Simulation summary

At the r²SCAN level, intermetallic MgZrPd (P-62m) shows a bare plasma frequency ω_pl of 3.06 eV, a v_F,rms of 2.92 ×10⁵ m/s, a ρ·λ of 16.5 ×10⁻¹⁶ Ω m², a plasma frequency along the direction where it is lowest of 2.49 eV, a maximum plasma frequency of 3.97 eV and a ρλ product along the best axis of 10.9 ×10⁻¹⁶ Ω m².

According to r²SCAN, the strontium nickel silicide SrNi5Si2 (Immm) has a bare plasma frequency ω_pl of 3.71 eV, a v_F,rms of 3.65 ×10⁵ m/s, a ρ·λ of 14.4 ×10⁻¹⁶ Ω m², a plasma frequency along the direction where it is lowest of 2.85 eV, a maximum plasma frequency of 4.71 eV and a ρλ product along the best axis of 9.82 ×10⁻¹⁶ Ω m².

According to r²SCAN, ordered Hf2.5Zr0.5N2 (C2/m) has a bare plasma frequency ω_pl of 3.53 eV, a v_F,rms of 3.97 ×10⁵ m/s, a ρ·λ of 16.6 ×10⁻¹⁶ Ω m², a plasma frequency along the direction where it is lowest of 2.65 eV, a maximum plasma frequency of 4.21 eV and a ρλ product along the best axis of 11.4 ×10⁻¹⁶ Ω m².

According to r²SCAN, V2PdPt (P4/mmm) has a bare plasma frequency ω_pl of 4.57 eV, a v_F,rms of 3.50 ×10⁵ m/s, a ρ·λ of 9.22 ×10⁻¹⁶ Ω m², a plasma frequency along the direction where it is lowest of 4.13 eV, a maximum plasma frequency of 5.34 eV and a ρλ product along the best axis of 7.49 ×10⁻¹⁶ Ω m².

According to r²SCAN, intermetallic Sc4NiZn2Ga (R-3m) has a bare plasma frequency ω_pl of 3.64 eV, a v_F,rms of 3.86 ×10⁵ m/s, a ρ·λ of 15.6 ×10⁻¹⁶ Ω m², a plasma frequency along the direction where it is lowest of 3.63 eV, a maximum plasma frequency of 3.66 eV and a ρλ product along the best axis of 15.6 ×10⁻¹⁶ Ω m².

According to r²SCAN, the titanium gallium oxide Ti3GaO (Cmcm) has a bare plasma frequency ω_pl of 3.21 eV, a v_F,rms of 2.82 ×10⁵ m/s, a ρ·λ of 14.4 ×10⁻¹⁶ Ω m², a plasma frequency along the direction where it is lowest of 1.93 eV, a maximum plasma frequency of 4.59 eV and a ρλ product along the best axis of 7.33 ×10⁻¹⁶ Ω m².

According to r²SCAN, intermetallic LaAu5Al2 (Immm) has a bare plasma frequency ω_pl of 4.83 eV, a v_F,rms of 6.96 ×10⁵ m/s, a ρ·λ of 15.3 ×10⁻¹⁶ Ω m², a plasma frequency along the direction where it is lowest of 4.37 eV, a maximum plasma frequency of 5.45 eV and a ρλ product along the best axis of 12.1 ×10⁻¹⁶ Ω m².

According to r2SCAN+rVV10, Ag4Br2Cl2F (C2/m) has a bare plasma frequency ω_pl of 1.22 eV, a v_F,rms of 1.32 ×10⁵ m/s, a ρ·λ of 49.6 ×10⁻¹⁶ Ω m², a plasma frequency along the direction where it is lowest of 0.81 eV, a maximum plasma frequency of 1.54 eV and a ρλ product along the best axis of 36.5 ×10⁻¹⁶ Ω m².

At the r²SCAN level, the scandium magnesium carbide Sc3MgC4 (Immm) shows a bare plasma frequency ω_pl of 2.94 eV, a v_F,rms of 4.14 ×10⁵ m/s, a ρ·λ of 24.7 ×10⁻¹⁶ Ω m², a plasma frequency along the direction where it is lowest of 2.25 eV, a maximum plasma frequency of 3.95 eV and a ρλ product along the best axis of 14.3 ×10⁻¹⁶ Ω m².

At the r²SCAN level, the titanium tantalum nitride TiTaN (Pnma) shows a bare plasma frequency ω_pl of 3.20 eV, a v_F,rms of 4.26 ×10⁵ m/s, a ρ·λ of 21.7 ×10⁻¹⁶ Ω m², a plasma frequency along the direction where it is lowest of 2.61 eV, a maximum plasma frequency of 3.60 eV and a ρλ product along the best axis of 17.7 ×10⁻¹⁶ Ω m².

According to r2SCAN+rVV10, Ti2Se3S (Pm) has a bare plasma frequency ω_pl of 1.24 eV, a v_F,rms of 3.22 ×10⁵ m/s, a ρ·λ of 119 ×10⁻¹⁶ Ω m², a plasma frequency along the direction where it is lowest of 0.47 eV, a maximum plasma frequency of 1.48 eV and a ρλ product along the best axis of 83.6 ×10⁻¹⁶ Ω m².

According to r²SCAN, intermetallic FePd4Ag (Pmmm) has a bare plasma frequency ω_pl of 5.36 eV, a v_F,rms of 5.77 ×10⁵ m/s, a ρ·λ of 11.7 ×10⁻¹⁶ Ω m², a plasma frequency along the direction where it is lowest of 4.66 eV, a maximum plasma frequency of 6.38 eV and a ρλ product along the best axis of 7.62 ×10⁻¹⁶ Ω m².

According to r²SCAN, the copper indium germanide Cu2InGe (P21/m) has a bare plasma frequency ω_pl of 6.88 eV, a v_F,rms of 9.89 ×10⁵ m/s, a ρ·λ of 10.9 ×10⁻¹⁶ Ω m², a plasma frequency along the direction where it is lowest of 6.35 eV, a maximum plasma frequency of 7.54 eV and a ρλ product along the best axis of 9.20 ×10⁻¹⁶ Ω m².

According to r²SCAN, the nickel platinum germanide Ni6Pt2Ge (C2/m) has a bare plasma frequency ω_pl of 4.52 eV, a v_F,rms of 3.26 ×10⁵ m/s, a ρ·λ of 9.76 ×10⁻¹⁶ Ω m², a plasma frequency along the direction where it is lowest of 4.01 eV, a maximum plasma frequency of 5.15 eV and a ρλ product along the best axis of 7.15 ×10⁻¹⁶ Ω m².

At the r²SCAN level, Ta2NbW (Fm-3m) shows a bare plasma frequency ω_pl of 8.38 eV, a v_F,rms of 6.82 ×10⁵ m/s and a ρ·λ of 5.02 ×10⁻¹⁶ Ω m².

According to r²SCAN, MgPd (P4/mmm) has a bare plasma frequency ω_pl of 7.54 eV, a v_F,rms of 10.2 ×10⁵ m/s, a ρ·λ of 9.44 ×10⁻¹⁶ Ω m², a plasma frequency along the direction where it is lowest of 6.20 eV, a maximum plasma frequency of 8.13 eV and a ρλ product along the best axis of 8.16 ×10⁻¹⁶ Ω m².

According to r²SCAN, BaZnIn3 (I-4m2) has a bare plasma frequency ω_pl of 4.60 eV, a v_F,rms of 7.94 ×10⁵ m/s, a ρ·λ of 19.2 ×10⁻¹⁶ Ω m², a plasma frequency along the direction where it is lowest of 3.83 eV, a maximum plasma frequency of 4.94 eV and a ρλ product along the best axis of 17.1 ×10⁻¹⁶ Ω m².

At the r²SCAN level, intermetallic Nb6PtAl (Pm-3) shows a bare plasma frequency ω_pl of 3.18 eV, a v_F,rms of 2.27 ×10⁵ m/s, a ρ·λ of 12.5 ×10⁻¹⁶ Ω m² and a current spin polarization of -4 %.

At the r²SCAN level, La8PtGe5 (I-4) shows a bare plasma frequency ω_pl of 0.62 eV, a v_F,rms of 1.52 ×10⁵ m/s, a ρ·λ of 213 ×10⁻¹⁶ Ω m², a plasma frequency along the direction where it is lowest of 0.50 eV, a maximum plasma frequency of 0.67 eV and a ρλ product along the best axis of 178 ×10⁻¹⁶ Ω m².

According to r²SCAN, intermetallic TiPd2Cu (Pmmn) has a bare plasma frequency ω_pl of 4.43 eV, a v_F,rms of 4.70 ×10⁵ m/s, a ρ·λ of 12.5 ×10⁻¹⁶ Ω m², a plasma frequency along the direction where it is lowest of 3.45 eV, a maximum plasma frequency of 4.92 eV and a ρλ product along the best axis of 10.3 ×10⁻¹⁶ Ω m².

According to r²SCAN, La2In5Sn (Pbam) has a bare plasma frequency ω_pl of 4.80 eV, a v_F,rms of 7.37 ×10⁵ m/s, a ρ·λ of 17.2 ×10⁻¹⁶ Ω m², a plasma frequency along the direction where it is lowest of 4.65 eV, a maximum plasma frequency of 4.96 eV and a ρλ product along the best axis of 16.7 ×10⁻¹⁶ Ω m².

According to r2SCAN+U+rVV10, the cesium potassium copper chloride Cs2KCu2Cl6 (C2/m) has a bare plasma frequency ω_pl of 0.80 eV, a v_F,rms of 1.17 ×10⁵ m/s, a ρ·λ of 94.6 ×10⁻¹⁶ Ω m², a plasma frequency along the direction where it is lowest of 0.09 eV, a maximum plasma frequency of 1.36 eV and a ρλ product along the best axis of 32.5 ×10⁻¹⁶ Ω m².

At the r2SCAN+rVV10 level, the copper tin telluride Cu2SnTe3 (Fdd2) shows a bare plasma frequency ω_pl of 0.52 eV, a v_F,rms of 2.36 ×10⁵ m/s, a ρ·λ of 459 ×10⁻¹⁶ Ω m², a plasma frequency along the direction where it is lowest of 0.39 eV, a maximum plasma frequency of 0.64 eV and a ρλ product along the best axis of 325 ×10⁻¹⁶ Ω m².

At the r²SCAN level, LaWMoSi2C (Pmmm) shows a bare plasma frequency ω_pl of 3.86 eV, a v_F,rms of 4.93 ×10⁵ m/s, a ρ·λ of 16.9 ×10⁻¹⁶ Ω m², a plasma frequency along the direction where it is lowest of 3.25 eV, a maximum plasma frequency of 4.15 eV and a ρλ product along the best axis of 15.1 ×10⁻¹⁶ Ω m².

At the r²SCAN level, intermetallic Ca2Ni3Al9 (Cmcm) shows a bare plasma frequency ω_pl of 3.01 eV, a v_F,rms of 5.42 ×10⁵ m/s, a ρ·λ of 31.2 ×10⁻¹⁶ Ω m², a plasma frequency along the direction where it is lowest of 2.10 eV, a maximum plasma frequency of 3.41 eV and a ρλ product along the best axis of 24.7 ×10⁻¹⁶ Ω m².

According to r²SCAN, intermetallic Zr11Co4Ga9 (Cmmm) has a bare plasma frequency ω_pl of 2.40 eV, a v_F,rms of 3.08 ×10⁵ m/s, a ρ·λ of 28.4 ×10⁻¹⁶ Ω m², a plasma frequency along the direction where it is lowest of 1.23 eV, a maximum plasma frequency of 3.53 eV and a ρλ product along the best axis of 13.9 ×10⁻¹⁶ Ω m².

According to r²SCAN, CaY2ScCo (P4/mmm) has a bare plasma frequency ω_pl of 2.12 eV, a v_F,rms of 2.17 ×10⁵ m/s, a ρ·λ of 27.2 ×10⁻¹⁶ Ω m², a plasma frequency along the direction where it is lowest of 2.02 eV, a maximum plasma frequency of 2.31 eV and a ρλ product along the best axis of 23.8 ×10⁻¹⁶ Ω m².

At the r²SCAN level, BaMg2Ga (P4/nmm) shows a bare plasma frequency ω_pl of 3.21 eV, a v_F,rms of 4.60 ×10⁵ m/s, a ρ·λ of 23.5 ×10⁻¹⁶ Ω m², a plasma frequency along the direction where it is lowest of 2.20 eV, a maximum plasma frequency of 3.61 eV and a ρλ product along the best axis of 18.5 ×10⁻¹⁶ Ω m².

At the r²SCAN level, intermetallic TaMn2Pd8 (C2/m) shows a bare plasma frequency ω_pl of 2.19 eV, a v_F,rms of 2.31 ×10⁵ m/s, a ρ·λ of 27.5 ×10⁻¹⁶ Ω m², a plasma frequency along the direction where it is lowest of 1.96 eV, a maximum plasma frequency of 2.46 eV and a ρλ product along the best axis of 23.0 ×10⁻¹⁶ Ω m².

According to r2SCAN+U, the magnesium chromium americium oxide MgCr3Am4O12 (P-1) has a bare plasma frequency ω_pl of 1.01 eV, a v_F,rms of 1.21 ×10⁵ m/s, a ρ·λ of 61.2 ×10⁻¹⁶ Ω m², a plasma frequency along the direction where it is lowest of 0.52 eV, a maximum plasma frequency of 1.57 eV and a ρλ product along the best axis of 26.5 ×10⁻¹⁶ Ω m².

According to r²SCAN, intermetallic Fe14CoGa (Cmmm) has a bare plasma frequency ω_pl of 4.80 eV, a v_F,rms of 4.92 ×10⁵ m/s, a ρ·λ of 12.8 ×10⁻¹⁶ Ω m², a plasma frequency along the direction where it is lowest of 4.68 eV, a maximum plasma frequency of 5.02 eV and a ρλ product along the best axis of 10.8 ×10⁻¹⁶ Ω m².

At the r²SCAN level, CrRu6Al5 (Cmmm) shows a bare plasma frequency ω_pl of 4.15 eV, a v_F,rms of 3.99 ×10⁵ m/s, a ρ·λ of 13.0 ×10⁻¹⁶ Ω m², a plasma frequency along the direction where it is lowest of 3.71 eV, a maximum plasma frequency of 4.49 eV and a ρλ product along the best axis of 11.1 ×10⁻¹⁶ Ω m².